First-principles data

We ran r2SCAN+rVV10 on WIr3 (space group Pm-3m) and found that its average DOS within approximately ±0.4 eV of the Fermi level is 0.729 states/eV per atom.
We ran r2SCAN meta-GGA on Te_Se in rhombohedral Pd₂Se₃ (space group R3̄c) (substitution level 1/24) and found that its average DOS within approximately ±0.4 eV of the Fermi level is 0.509 states/eV per atom.
When S_C in Mo₂GaC MAX phase (substitution level 1/8) is calculated with r2SCAN+D3(BJ)-ATM, the average DOS within approximately ±0.4 eV of the Fermi level is 0.526 states/eV per atom.
When Ga_Pt in 1T-platinum ditelluride (substitution level 1/9) is calculated with r2SCAN-L, the average DOS within approximately ±0.4 eV of the Fermi level is 0.368 states/eV per atom.
We ran r2SCAN+rVV10 on Sb substituting for Co in fluorite-type CoSi2 (space group Fm-3m) (1 in 8) and found that its average DOS within approximately ±0.4 eV of the Fermi level is 0.204 states/eV per atom.
We ran DFT (PBEsol) on Se_P in tetragonal SrMgPd₅P₂ (space group P4/mmm) (substitution level 1/8) and found that its average DOS within approximately ±0.4 eV of the Fermi level is 0.350 states/eV per atom.
We ran r2SCAN meta-GGA on In_Nb (5-fold site) in tetragonal Ba₂Nb₅O₉ (space group P4/mmm) (substitution level 1/10) and found that its average DOS within approximately ±0.4 eV of the Fermi level is 0.202 states/eV per atom.
We ran r2SCAN meta-GGA on Ni_Pd in tetragonal LaYPd₂ (space group P4/mmm) (substitution level 1/16) and found that its average DOS within approximately ±0.4 eV of the Fermi level is 0.735 states/eV per atom.
We ran DFT-LDA on Sn3Si5C6Ge2 (space group P1) and found that its average DOS within approximately ±0.4 eV of the Fermi level is 0.128 states/eV per atom.
When a neutral Al-on-Mn antisite in MnCu4ZnAl2 (space group P4/mmm) (32-atom cell) is calculated with DFT (PBEsol), the average DOS within approximately ±0.4 eV of the Fermi level is 0.359 states/eV per atom, the spin polarization near the Fermi level is -17.50 %, the M_tot per cell is 9.162 μ_B and the maximum site-projected spin moment is 3.114 μ_B.
We ran HISS on Al substituting for Pt in LaPt2PdSi2 (space group C2/m) (1 in 8) and found that its average DOS within approximately ±0.4 eV of the Fermi level is 0.328 states/eV per atom.
We ran TPSS on Nb_Zr in orthorhombic ZrTiTa₂N₄ (space group Pmm2) (-1% biaxial strain in the (001) plane (indexed on the ordered cell), 1 in 4) and found that its average DOS within approximately ±0.4 eV of the Fermi level is 0.343 states/eV per atom.
When Ni4Au2Sn7 (space group C2/m) is calculated with vdW-DF2, the average DOS within approximately ±0.4 eV of the Fermi level is 0.396 states/eV per atom.
When a neutral Si-on-Bi antisite (site 2 of 2) in La8SiBi5 (space group I-4) (28-atom cell) is calculated with r2SCAN+D3(BJ)-ATM, the average DOS within approximately ±0.4 eV of the Fermi level is 0.869 states/eV per atom.
We ran r2SCAN+SOC on Pd12CuSb3 (space group P4/mmm) and found that its average DOS within approximately ±0.4 eV of the Fermi level is 0.498 states/eV per atom.
We ran r2SCAN+rVV10 on Vac_Cr⁰ (next to 2 Co, 4 Cr and 6 Hf) in orthorhombic HfCrCo (space group Amm2) (periodic cell with 36 atoms) and found that its average DOS within approximately ±0.4 eV of the Fermi level is 1.054 states/eV per atom.